| crystal | symmetry | method | elastic constant C44 [GPa] | Poisson's ratio (Hill average) | longitudinal speed of sound in a polycrystal [km/s] | transverse speed of sound in a polycrystal [km/s] | elastic Debye temperature [K] |
|---|---|---|---|---|---|---|---|
| BaIr2O6 | P-31m | MACE-MPA-0 (machine-learned potential) | 24.25 | 0.362 | 4.096 | 1.904 | 253.8 |